First-principles data

* reduced-density amorphous InGaZnO4 (ρ = 5.53 g cm⁻³), O atom (bonded to 1 Ga and 2 Zn; 3.65 Å from the defect) at interstitial H (charge +1; as a hydroxyl; nearest metals In at 2.5 Å, Zn at 2.6 Å, In at 2.6 Å, Zn at 2.7 Å and Ga at 2.9 Å): r2SCAN meta-GGA (remark: such values missed their lab check; a learned potential made the glass; includes a lasting rearrangement of the glass; the sign means little, as η is near 1) quadrupole coupling C_Q of ¹⁷O -5.00 MHz, field-gradient asymmetry η 0.95